Relaxed structures from a DFT study of ClF3 adsorbed on Si(110), with one H on each top Si atom

They can include metastable forms and reference structures, such as a clean host or a free molecule. Learned potentials proposed many of the starting structures, and made any amorphous part.

A slab (ClF3H24Si60), relaxed in r2SCAN+rVV10 with the first 24 atoms held:
88
Lattice="11.531 0 0 0 10.8715 0 0 0 31" pbc="T T F"
H 0 0.874 5
H 3.844 0.874 5
H 7.687 0.874 5
H 1.922 3.203 5
H 5.766 3.203 5
H 9.609 3.203 5
H 0 6.309 5
H 3.844 6.309 5
H 7.687 6.309 5
H 1.922 8.639 5
H 5.766 8.639 5
H 9.609 8.639 5
Si 0 0 6.214
Si 3.844 0 6.214
Si 7.687 0 6.214
Si 1.922 4.077 6.214
Si 5.766 4.077 6.214
Si 9.609 4.077 6.214
Si 0 5.436 6.214
Si 3.844 5.436 6.214
Si 7.687 5.436 6.214
Si 1.922 9.513 6.214
Si 5.766 9.513 6.214
Si 9.609 9.513 6.214
Si 0 1.359 8.129
Si 3.843 1.359 8.128
Si 7.688 1.358 8.128
Si 1.922 2.718 8.129
Si 5.766 2.715 8.126
Si 9.609 2.718 8.129
Si 0 6.795 8.128
Si 3.844 6.796 8.127
Si 7.687 6.796 8.129
Si 1.921 8.154 8.128
Si 5.766 8.155 8.131
Si 9.61 8.155 8.129
Si 3.843 -0.001 10.046
Si 7.688 -0.001 10.047
Si 1.921 4.078 10.048
Si 5.765 4.081 10.04
Si 9.609 4.077 10.048
Si -0.001 5.436 10.047
Si 3.843 5.437 10.046
Si 7.688 5.438 10.049
Si 1.921 9.511 10.047
Si 9.611 9.513 10.048
Si 0.001 0.002 10.05
Si 5.765 9.512 10.053
Si 0.003 1.36 11.972
Si 3.835 1.355 11.967
Si 7.693 1.354 11.968
Si 1.922 2.726 11.973
Si 5.764 2.703 11.951
Si 9.61 2.719 11.968
Si -0.001 6.789 11.969
Si 3.846 6.794 11.965
Si 7.685 6.805 11.964
Si 1.919 8.149 11.965
Si 5.762 8.165 11.984
Si 9.613 8.156 11.97
Si 5.766 4.133 13.812
Si 7.691 0 13.887
Si 1.923 4.083 13.895
Si 9.616 4.081 13.882
Si 0.003 5.428 13.885
Si 3.831 5.446 13.897
Si 7.707 5.439 13.881
Si 1.918 9.512 13.875
Si 5.765 9.535 13.9
Si 9.608 9.523 13.88
Si 0.001 10.861 13.88
Si 3.833 10.86 13.878
H 5.79 3.213 15.04
H 0.006 0.862 15.094
H 3.789 0.871 15.078
H 7.715 0.89 15.084
H 1.921 3.199 15.098
H 9.604 3.21 15.096
H 7.677 6.304 15.098
H 11.526 6.306 15.094
H 3.861 6.353 15.078
H 1.919 8.639 15.087
H 9.609 8.646 15.09
H 5.764 8.656 15.108
Cl 4.989 2.773 16.826
F 4.121 4.296 16.846
F 5.822 1.242 16.853
F 4.308 2.399 18.297

A slab (ClF3H24Si60), relaxed in r2SCAN+rVV10 with the first 24 atoms held:
88
Lattice="11.531 0 0 0 10.8715 0 0 0 31" pbc="T T F"
H 0 0.874 5
H 3.844 0.874 5
H 7.687 0.874 5
H 1.922 3.203 5
H 5.766 3.203 5
H 9.609 3.203 5
H 0 6.309 5
H 3.844 6.309 5
H 7.687 6.309 5
H 1.922 8.639 5
H 5.766 8.639 5
H 9.609 8.639 5
Si 0 0 6.214
Si 3.844 0 6.214
Si 7.687 0 6.214
Si 1.922 4.077 6.214
Si 5.766 4.077 6.214
Si 9.609 4.077 6.214
Si 0 5.436 6.214
Si 3.844 5.436 6.214
Si 7.687 5.436 6.214
Si 1.922 9.513 6.214
Si 5.766 9.513 6.214
Si 9.609 9.513 6.214
Si 0 1.359 8.129
Si 3.842 1.358 8.129
Si 7.689 1.358 8.129
Si 1.921 2.719 8.129
Si 5.766 2.714 8.123
Si 9.61 2.719 8.129
Si 0 6.795 8.129
Si 3.843 6.797 8.128
Si 7.688 6.797 8.128
Si 1.921 8.154 8.129
Si 5.766 8.154 8.13
Si 9.61 8.154 8.129
Si 1.92 4.079 10.048
Si 5.765 4.087 10.031
Si 9.611 4.079 10.049
Si 3.84 5.439 10.049
Si 7.691 5.439 10.049
Si 1.919 9.511 10.049
Si 9.611 9.511 10.049
Si 3.842 10.868 10.047
Si 7.689 10.868 10.047
Si 0 0.002 10.05
Si 0 5.44 10.051
Si 5.765 9.51 10.052
Si 5.765 2.695 11.927
Si 0 1.361 11.971
Si 3.833 1.355 11.965
Si 7.698 1.355 11.965
Si 1.919 2.725 11.971
Si 9.611 2.725 11.971
Si 0 6.795 11.975
Si 3.84 6.796 11.972
Si 7.69 6.796 11.972
Si 1.92 8.159 11.974
Si 5.765 8.153 11.976
Si 9.611 8.159 11.974
Si 5.765 4.125 13.782
Si 3.845 0 13.884
Si 7.686 0 13.884
Si 1.914 4.075 13.895
Si 9.616 4.075 13.895
Si 0 5.428 13.887
Si 3.826 5.429 13.889
Si 7.703 5.429 13.889
Si 1.923 9.528 13.886
Si 5.765 9.527 13.884
Si 9.608 9.528 13.885
Si 0 10.869 13.886
H 5.765 3.167 14.979
H 0 0.874 15.095
H 3.85 0.888 15.088
H 7.681 0.887 15.088
H 1.908 3.191 15.097
H 9.621 3.192 15.097
H 0 6.306 15.096
H 3.879 6.301 15.1
H 7.651 6.302 15.099
H 1.926 8.651 15.095
H 5.765 8.655 15.098
H 9.605 8.651 15.095
F 4.005 3.732 16.909
Cl 5.757 3.729 16.906
F 7.508 3.742 16.92
F 5.75 4.061 18.534

A slab (ClF3H24Si60), relaxed in r2SCAN+rVV10 with the first 24 atoms held:
88
Lattice="11.531 0 0 0 10.8715 0 0 0 31" pbc="T T F"
H 0 0.874 5
H 3.844 0.874 5
H 7.687 0.874 5
H 1.922 3.203 5
H 5.766 3.203 5
H 9.609 3.203 5
H 0 6.309 5
H 3.844 6.309 5
H 7.687 6.309 5
H 1.922 8.639 5
H 5.766 8.639 5
H 9.609 8.639 5
Si 0 0 6.214
Si 3.844 0 6.214
Si 7.687 0 6.214
Si 1.922 4.077 6.214
Si 5.766 4.077 6.214
Si 9.609 4.077 6.214
Si 0 5.436 6.214
Si 3.844 5.436 6.214
Si 7.687 5.436 6.214
Si 1.922 9.513 6.214
Si 5.766 9.513 6.214
Si 9.609 9.513 6.214
Si 0.001 1.358 8.129
Si 3.843 1.359 8.128
Si 7.687 1.358 8.131
Si 1.922 2.718 8.128
Si 5.766 2.716 8.127
Si 9.609 2.717 8.129
Si 0 6.795 8.129
Si 3.844 6.795 8.129
Si 7.688 6.798 8.126
Si 1.922 8.154 8.129
Si 5.764 8.154 8.128
Si 9.61 8.155 8.128
Si 0.002 0 10.049
Si 3.843 0.001 10.047
Si 1.921 4.077 10.047
Si 5.765 4.075 10.046
Si 9.61 4.075 10.049
Si 0 5.436 10.048
Si 3.844 5.435 10.049
Si 7.687 5.431 10.04
Si 5.765 9.513 10.046
Si 9.61 9.514 10.047
Si 7.687 0 10.053
Si 1.923 9.51 10.05
Si 7.684 1.348 11.984
Si 0.004 1.357 11.97
Si 3.841 1.363 11.965
Si 1.921 2.723 11.969
Si 5.768 2.718 11.964
Si 9.607 2.708 11.964
Si 0.001 6.794 11.968
Si 3.844 6.786 11.973
Si 7.686 6.809 11.951
Si 1.925 8.152 11.972
Si 5.757 8.158 11.967
Si 9.615 8.158 11.968
Si 7.688 5.379 13.812
Si 3.84 0 13.875
Si 1.925 4.084 13.886
Si 5.753 4.066 13.896
Si 9.629 4.073 13.881
Si 0.007 5.431 13.883
Si 3.846 5.429 13.895
Si 1.923 9.523 13.881
Si 5.755 9.524 13.878
Si 9.613 9.513 13.887
Si 7.688 10.85 13.9
Si -0.001 10.861 13.88
H 7.711 6.298 15.042
H 0 0.867 15.09
H 3.842 0.873 15.088
H 7.687 0.857 15.108
H 1.918 3.206 15.094
H 5.782 3.159 15.077
H 9.599 3.209 15.099
H 3.844 6.312 15.098
H 11.526 6.302 15.097
H 5.713 8.64 15.078
H 9.637 8.622 15.084
H 1.928 8.65 15.094
Cl 6.915 6.73 16.835
F 6.057 5.202 16.856
F 7.741 8.265 16.862
F 6.24 7.098 18.311

A slab (ClF3H24Si60), relaxed in r2SCAN+rVV10 with the first 24 atoms held:
88
Lattice="11.531 0 0 0 10.8715 0 0 0 31" pbc="T T F"
H 0 0.874 5
H 3.844 0.874 5
H 7.687 0.874 5
H 1.922 3.203 5
H 5.766 3.203 5
H 9.609 3.203 5
H 0 6.309 5
H 3.844 6.309 5
H 7.687 6.309 5
H 1.922 8.639 5
H 5.766 8.639 5
H 9.609 8.639 5
Si 0 0 6.214
Si 3.844 0 6.214
Si 7.687 0 6.214
Si 1.922 4.077 6.214
Si 5.766 4.077 6.214
Si 9.609 4.077 6.214
Si 0 5.436 6.214
Si 3.844 5.436 6.214
Si 7.687 5.436 6.214
Si 1.922 9.513 6.214
Si 5.766 9.513 6.214
Si 9.609 9.513 6.214
Si 3.838 1.347 8.13
Si 0 1.359 8.13
Si 7.687 1.352 8.131
Si 1.925 2.718 8.124
Si 5.76 2.704 8.12
Si 9.607 2.717 8.123
Si 0.004 6.805 8.122
Si 3.851 6.803 8.127
Si 7.681 6.804 8.121
Si 1.924 8.159 8.149
Si 5.766 8.162 8.127
Si 9.611 8.155 8.135
Si 1.942 4.121 10.007
Si 5.763 4.051 10.037
Si 9.601 4.124 10.002
Si 7.657 5.436 10.027
Si 0.007 5.457 10.04
Si 3.871 5.455 10.05
Si 3.839 10.848 10.044
Si 7.691 10.852 10.045
Si 11.529 10.855 10.046
Si 1.918 9.496 10.102
Si 5.766 9.495 10.065
Si 9.606 9.496 10.072
Si 0.01 1.505 11.825
Si 3.826 1.345 11.94
Si 7.741 1.344 11.948
Si 5.779 2.653 11.932
Si 1.96 2.776 11.91
Si 9.593 2.784 11.906
Si 7.652 6.748 11.971
Si 3.838 6.782 12.001
Si 11.518 6.764 11.998
Si 1.894 8.135 12.045
Si 9.585 8.097 11.971
Si 5.761 8.162 12.011
Cl 0.011 0.528 13.673
Si 5.76 3.981 13.842
Si 3.882 0.034 13.876
Si 7.785 0.033 13.892
Si 1.917 4.053 13.875
Si 9.606 4.055 13.875
Si 3.866 5.348 13.879
Si 7.653 5.345 13.87
Si 11.526 5.394 13.903
Si 5.827 9.616 13.876
Si 2.355 9.149 14.136
Si 9.222 9.073 14.069
H 3.33 8.122 14.637
H 8.386 8.091 14.807
H 1.915 3.126 15.045
H 9.602 3.125 15.043
F 10.543 9.128 14.987
H 3.865 0.928 15.072
H 7.775 0.894 15.111
H 5.76 3.106 15.053
H 3.939 6.133 15.144
H 7.58 6.148 15.122
H 11.529 6.279 15.106
H 5.809 8.774 15.11
Si 1.481 9.438 16.28
F 0.566 10.704 16.554
F 0.745 8.156 16.858
H 2.698 9.628 17.108

A slab (ClF3H24Si60), relaxed in r2SCAN+rVV10 with the first 24 atoms held:
88
Lattice="11.531 0 0 0 10.8715 0 0 0 31" pbc="T T F"
H 0 0.874 5
H 3.844 0.874 5
H 7.687 0.874 5
H 1.922 3.203 5
H 5.766 3.203 5
H 9.609 3.203 5
H 0 6.309 5
H 3.844 6.309 5
H 7.687 6.309 5
H 1.922 8.639 5
H 5.766 8.639 5
H 9.609 8.639 5
Si 0 0 6.214
Si 3.844 0 6.214
Si 7.687 0 6.214
Si 1.922 4.077 6.214
Si 5.766 4.077 6.214
Si 9.609 4.077 6.214
Si 0 5.436 6.214
Si 3.844 5.436 6.214
Si 7.687 5.436 6.214
Si 1.922 9.513 6.214
Si 5.766 9.513 6.214
Si 9.609 9.513 6.214
Si 7.682 1.347 8.13
Si 0 1.351 8.131
Si 3.843 1.359 8.132
Si 1.918 2.716 8.122
Si 5.77 2.717 8.122
Si 9.604 2.705 8.121
Si 3.846 6.806 8.121
Si 7.697 6.805 8.125
Si 11.525 6.803 8.122
Si 1.923 8.156 8.137
Si 5.767 8.159 8.149
Si 9.611 8.163 8.126
Si 9.609 4.049 10.041
Si 1.91 4.12 10.003
Si 5.791 4.127 9.997
Si 11.501 5.438 10.029
Si 3.849 5.452 10.033
Si 7.719 5.458 10.046
Si 7.684 10.849 10.045
Si 0.003 10.85 10.044
Si 3.84 10.854 10.05
Si 1.917 9.492 10.079
Si 5.761 9.498 10.101
Si 9.609 9.495 10.063
Si 3.861 1.52 11.817
Si 7.67 1.345 11.943
Si 9.626 2.651 11.939
Si 1.899 2.778 11.907
Si 5.812 2.786 11.898
Si 0.051 1.331 11.955
Si 3.822 6.759 11.987
Si 7.684 6.782 11.998
Si 11.497 6.756 11.97
Si 1.897 8.101 11.986
Si 5.731 8.125 12.035
Si 9.603 8.166 12.01
Cl 3.912 0.595 13.693
Si 9.607 3.987 13.845
Si 0.095 0.006 13.895
Si 7.72 0.037 13.885
Si 1.912 4.055 13.873
Si 5.763 4.055 13.868
Si 3.835 5.386 13.89
Si 7.71 5.351 13.877
Si 11.497 5.357 13.869
Si 9.662 9.609 13.885
Si 1.613 9.11 14.083
Si 6.202 9.144 14.121
H 7.14 8.104 14.652
H 2.874 9.32 14.819
H 0.864 8.095 14.872
H 1.908 3.13 15.043
H 5.762 3.125 15.036
H 0.095 0.887 15.1
H 7.684 0.925 15.084
H 9.607 3.116 15.059
H 7.78 6.139 15.14
H 11.427 6.171 15.114
H 3.833 6.269 15.091
H 9.642 8.757 15.111
Si 5.18 9.378 16.199
F 4.298 10.654 16.498
F 4.353 8.126 16.696
F 6.425 9.495 17.173

A slab (H24Si60), relaxed in r2SCAN+rVV10 with the first 24 atoms held:
84
Lattice="11.531 0 0 0 10.8715 0 0 0 27" pbc="T T F"
H 0 0.874 5
H 3.844 0.874 5
H 7.687 0.874 5
H 1.922 3.203 5
H 5.766 3.203 5
H 9.609 3.203 5
H 0 6.309 5
H 3.844 6.309 5
H 7.687 6.309 5
H 1.922 8.639 5
H 5.766 8.639 5
H 9.609 8.639 5
Si 0 0 6.214
Si 3.844 0 6.214
Si 7.687 0 6.214
Si 1.922 4.077 6.214
Si 5.766 4.077 6.214
Si 9.609 4.077 6.214
Si 0 5.436 6.214
Si 3.844 5.436 6.214
Si 7.687 5.436 6.214
Si 1.922 9.513 6.214
Si 5.766 9.513 6.214
Si 9.609 9.513 6.214
Si 0.005 1.355 8.129
Si 3.844 1.362 8.105
Si 7.682 1.355 8.129
Si 1.925 2.719 8.128
Si 5.763 2.719 8.128
Si 9.609 2.701 8.117
Si 0.001 6.799 8.127
Si 3.844 6.799 8.134
Si 7.686 6.799 8.127
Si 1.923 8.162 8.145
Si 5.764 8.163 8.145
Si 9.609 8.154 8.128
Si 3.843 0.035 10.031
Si 1.922 4.085 10.045
Si 5.764 4.086 10.045
Si 9.609 4.051 10.03
Si 7.701 5.417 10.026
Si 11.517 5.417 10.026
Si 0.001 10.865 10.048
Si 7.686 10.865 10.048
Si 3.843 5.452 10.065
Si 1.924 9.516 10.081
Si 5.762 9.516 10.081
Si 9.609 9.509 10.05
Si 3.843 1.44 11.926
Si 0 1.356 11.966
Si 7.686 1.356 11.966
Si 1.902 2.745 11.976
Si 5.784 2.745 11.976
Si 9.608 2.712 11.965
Si 7.711 6.75 11.951
Si 11.506 6.75 11.951
Si 3.843 6.805 12
Si 1.871 8.117 12.001
Si 5.815 8.117 12.001
Si 9.609 8.137 11.962
H 3.845 9.621 12.12
Si 3.843 10.466 13.368
Si 7.715 0.011 13.892
Si 11.502 0.01 13.892
Si 1.914 4.09 13.898
Si 5.772 4.09 13.898
Si 9.609 4.058 13.891
Si 3.843 5.421 13.897
Si 7.703 5.416 13.885
Si 11.514 5.416 13.884
Si 1.818 9.465 13.939
Si 5.868 9.466 13.94
Si 9.608 9.51 13.872
H 7.741 0.887 15.102
H 11.477 0.886 15.102
H 1.915 3.194 15.096
H 5.771 3.194 15.096
H 9.609 3.17 15.093
H 3.843 6.294 15.112
H 7.718 6.315 15.079
H 11.499 6.315 15.079
H 9.609 8.648 15.093
H 1.855 8.664 15.198
H 5.832 8.666 15.199
